DFT results

Crystal	System	Functional	Remark	log10 of an upper limit on the rate constant (cm³ molecule⁻¹ s⁻¹) at 100 °C in the high-pressure limit	log10 of an upper limit on the rate constant (cm³ molecule⁻¹ s⁻¹) at 200 °C in the high-pressure limit	log10 of an upper limit on the rate constant (cm³ molecule⁻¹ s⁻¹) at 300 °C in the high-pressure limit	log10 of an upper limit on the rate constant (cm³ molecule⁻¹ s⁻¹) at 400 °C in the high-pressure limit
protonolysis reaction IrCl(CO)₃(g) + N₂H₄(g) → Ir(NH₂NH)(CO)₃(g) + HCl(g)	-	collision-limit rate theory on PBE0-D3(BJ)//ωB97X-D3(BJ)	the same calculation in ωB97M-V missed its lab check on rates; no saddle was found, and the real rate may be far lower	-21.1	-18.7	-17.1	-16.0
gas-phase ligand exchange Al(CH3CH(CH3)O)(CH3)2 + SiH3N(CH3)2 → Al(N(CH3)2)(CH3)2 + SiH3OCH(CH3)2	-	collision-limit rate theory on r2SCAN-D4//ωB97X-D3(BJ)	not checked against measurements; no saddle was found, and the real rate may be far lower	-11.0	-10.8	-10.6	-10.5
the gas-phase ligand exchange CuCl + AlI3 → CuI + AlClI2	-	collision theory for hard spheres 5 Å across	not checked against measurements; no saddle was found, and the real rate may be far lower; the pair may be trapped as a complex	-9.6	-9.6	-9.5	-9.5
the gas-phase insertion In(CH3)3 + SiH2 → In(SiH2CH3)(CH3)2	-	collision theory for hard spheres 5 Å across	not checked against measurements; no saddle was found, and the real rate may be far lower; may be far slower at low pressure	-9.4	-9.3	-9.3	-9.2
protonolysis reaction RhCl(PF₃)₂(g) + CH₃OH(g) → Rh(CH₃O)(PF₃)₂(g) + HCl(g)	-	collision-limit rate theory on PBE0-D3(BJ)//ωB97X-D3(BJ)	the same calculation in ωB97M-V missed its lab check on rates; no saddle was found, and the real rate may be far lower	-19.8	-17.9	-16.6	-15.7
the gas-phase ligand exchange ZrF4 + Al(C2H5)3 → Zr(C2H5)F3 + Al(C2H5)2F	-	collision-limit rate theory on r2SCAN-D4//ωB97X-D3(BJ)	not checked against measurements; no saddle was found, and the real rate may be far lower; the pair may be trapped as a complex	-10.1	-9.8	-9.6	-9.6
the gas-phase ligand exchange Co(tmeda)Cl2 + BH3 → CoH(tmeda)Cl + BH2Cl	tmeda: tetramethylethylenediamine	collision-limit rate theory on r2SCAN-D4//ωB97X-D3(BJ)	not checked against measurements; no saddle was found, and the real rate may be far lower	-18.8	-16.5	-14.9	-13.8
gas-phase ligand exchange between Al(CH₃)₂Cl and AlH₃ to form AlH(CH₃)Cl and AlH₂(CH₃)	-	collision-limit rate theory on PBE0-D3(BJ)//ωB97X-D3(BJ)	not checked against measurements; no saddle was found, and the real rate may be far lower; the pair may be trapped as a complex	-9.4	-9.4	-9.3	-9.3
gas-phase ligand exchange between Ga(C₂H₅)₃ and Al(CH₃)₃ to form Ga(C₂H₅)₂(CH₃) and Al(C₂H₅)(CH₃)₂	-	collision-limit rate theory on PW6B95-D3(BJ)//ωB97X-D3(BJ)	not checked against measurements; no saddle was found, and the real rate may be far lower	-9.5	-9.5	-9.4	-9.4
gas-phase oxidative addition of SiH₂Cl₂ to RhH(CO)₃ to form RhH₂(SiHCl₂)(CO)₃	-	collision-limit rate theory on r2SCAN-D4//ωB97X-D3(BJ)	the same calculation in ωB97M-V missed its lab check on rates; no saddle was found, and the real rate may be far lower; may be far slower at low pressure	-9.6	-9.5	-9.5	-9.6
ScCl₃ + SiCl₂ → Sc(SiCl₃)Cl₂ (insertion, gas phase)	-	collision-limit rate theory on ωB97M-V//ωB97X-D3(BJ)	this method missed its lab check on rates; no saddle was found, and the real rate may be far lower; may be far slower at low pressure	-9.5	-9.5	-9.5	-9.5
the gas-phase ligand exchange MoI4 + AlH3 → MoHI3 + AlH2I	-	collision theory for hard spheres 5 Å across	not checked against measurements; no saddle was found, and the real rate may be far lower	-9.4	-9.3	-9.3	-9.3
gas-phase ligand exchange between HfF₄ and Al(CH₃)₂Cl to form HfClF₃ and Al(CH₃)₂F	-	collision-limit rate theory on CCSD(T)//ωB97X-D3(BJ)	not checked against measurements; no saddle was found, and the real rate may be far lower; the pair may be trapped as a complex	-9.6	-9.5	-9.5	-9.5
the gas-phase protolysis AlCl3 + (CH3)2NNH2 → Al(CH3N(CH3)NH)Cl2 + HCl	-	collision-limit rate theory on r2SCAN-D4//ωB97X-D3(BJ)	the same calculation in ωB97M-V missed its lab check on rates; no saddle was found, and the real rate may be far lower; the pair may be trapped as a complex	-14.5	-13.7	-13.0	-12.6
abstraction reaction TaCl₅ + SiH₃ → TaCl₄ + SiH₃Cl in the gas phase	-	collision theory for hard spheres 5 Å across	not checked against measurements; no saddle was found, and the real rate may be far lower	-9.4	-9.3	-9.3	-9.3
gas-phase ligand exchange between HfF₄ and Al(CH₃)₃ to form Hf(CH₃)F₃ and Al(CH₃)₂F	-	collision-limit rate theory on PBE0-D3(BJ)//ωB97X-D3(BJ)	not checked against measurements; no saddle was found, and the real rate may be far lower; the pair may be trapped as a complex	-10.2	-9.9	-9.7	-9.6
the gas-phase ligand exchange TaBr5 + BH3 → TaHBr4 + BH2Br	-	collision-limit rate theory on r2SCAN-D4//ωB97X-D3(BJ)	not checked against measurements; no saddle was found, and the real rate may be far lower	-11.6	-10.8	-10.3	-10.0
protonolysis reaction CuCl(g) + HI(g) → CuI(g) + HCl(g)	-	collision theory for hard spheres 5 Å across	not checked against measurements; no saddle was found, and the real rate may be far lower	-9.5	-9.5	-9.4	-9.4
gas-phase ligand exchange between Ni(TMEDA)Cl₂ and BH₃ to give NiH(TMEDA)Cl and BH₂Cl	tmeda: tetramethylethylenediamine	collision-limit rate theory on PW6B95-D3(BJ)//ωB97X-D3(BJ)	not checked against measurements; no saddle was found, and the real rate may be far lower; a ground state's spin is unsure	-18.0	-15.9	-14.5	-13.5
gas-phase ligand exchange between WOCl₄ and BH₃ to form WH(O)Cl₃ and BH₂Cl	-	collision theory for hard spheres 5 Å across	not checked against measurements; no saddle was found, and the real rate may be far lower	-9.2	-9.2	-9.1	-9.1
gas-phase ligand exchange between HfCl₄ and AlH₃ to form HfHCl₃ and AlH₂Cl	-	collision-limit rate theory on CCSD(T)//ωB97X-D3(BJ)	not checked against measurements; no saddle was found, and the real rate may be far lower	-13.1	-12.0	-11.2	-10.7
the gas-phase ligand exchange Ti(CH3)Cl3 + Al(CH3)3 → Ti(CH3)2Cl2 + Al(CH3)2Cl	-	collision-limit rate theory on PBE0-D3(BJ)//ωB97X-D3(BJ)	not checked against measurements; no saddle was found, and the real rate may be far lower; a second search found a slower path, over a saddle	-9.7	-9.6	-9.5	-9.5
gas-phase protolysis ZnCl2 + HN(CH3)2 → Zn(N(CH3)2)Cl + HCl	-	collision-limit rate theory on PW6B95-D3(BJ)//ωB97X-D3(BJ)	the same calculation in ωB97M-V missed its lab check on rates; no saddle was found, and the real rate may be far lower	-25.8	-22.3	-20.0	-18.4
gas-phase protolysis Cu(acac)2 + CH3OH → Cu(CH3O)(acac) + Hacac	Hacac: acetylacetone (enol), acac: acetylacetonate	collision-limit rate theory on ωB97M-V//ωB97X-D3(BJ)	this method missed its lab check on rates; no saddle was found, and the real rate may be far lower	-21.8	-18.7	-16.7	-15.2
gas-phase ligand exchange between HfF₄ and AlH(CH₃)₂ to form HfHF₃ and Al(CH₃)₂F	-	collision-limit rate theory on r2SCAN-D4//ωB97X-D3(BJ)	not checked against measurements; no saddle was found, and the real rate may be far lower; one step's saddle wasn't found in DFT; the pair may be trapped as a complex	-11.9	-11.2	-10.8	-10.5
gas-phase ligand exchange between TaI₅ and AlCl₃ to form TaClI₄ and AlCl₂I	-	collision-limit rate theory on CCSD(T)//ωB97X-D3(BJ)	not checked against measurements; no saddle was found, and the real rate may be far lower	-9.8	-9.7	-9.7	-9.6
gas-phase ligand exchange between Al(CH₃)₂Cl and Zn(C₂H₅)₂ to form Al(C₂H₅)(CH₃)₂ and Zn(C₂H₅)Cl	-	collision-limit rate theory on r2SCAN-D4//ωB97X-D3(BJ)	not checked against measurements; no saddle was found, and the real rate may be far lower	-11.4	-11.0	-10.7	-10.5
gas-phase ligand exchange between SnCl₂ and Zn(C₂H₅)₂ to form Sn(C₂H₅)Cl and Zn(C₂H₅)Cl	-	collision-limit rate theory on PBE0-D3(BJ)//ωB97X-D3(BJ)	not checked against measurements; no saddle was found, and the real rate may be far lower	-9.6	-9.6	-9.5	-9.5
the gas-phase protolysis CuCl + (CH3)2NNH2 → Cu(CH3N(CH3)NH) + HCl	-	collision-limit rate theory on PBE0-D3(BJ)//ωB97X-D3(BJ)	the same calculation in ωB97M-V missed its lab check on rates; no saddle was found, and the real rate may be far lower; the pair may be trapped as a complex	-24.9	-21.7	-19.6	-18.1
gas-phase reaction MoCl5 + Si(OSiH3)3 → MoCl4 + SiCl(OSiH3)3	second reactant: a molecular model of an E′ centre, which is a threefold Si with an unpaired electron; surface modeled: silica	collision theory for hard spheres 5 Å across	not checked against measurements; no saddle was found, and the real rate may be far lower	-9.7	-9.6	-9.6	-9.5
gas-phase ligand exchange between Zn(C₂H₅)₂ and AlH₃ to form ZnH(C₂H₅) and AlH₂(C₂H₅)	-	collision-limit rate theory on r2SCAN-D4//ωB97X-D3(BJ)	not checked against measurements; no saddle was found, and the real rate may be far lower	-9.3	-9.3	-9.3	-9.2
the gas-phase ligand exchange Ni(tmeda)Cl2 + AlH3 → NiH(tmeda)Cl + AlH2Cl	tmeda: tetramethylethylenediamine	collision-limit rate theory on ωB97M-V//ωB97X-D3(BJ)	not checked against measurements; no saddle was found, and the real rate may be far lower; a ground state's spin is unsure; the pair may be trapped as a complex	-9.5	-9.4	-9.4	-9.3